First-principles data

PBEsol run on Cu2NiGeO5 [C2/m, no. 12] (remark: doubtful: a reported test of magnetic order or of stability may not show what is said of it) finished: magnetic moment = 0.2 μB per atom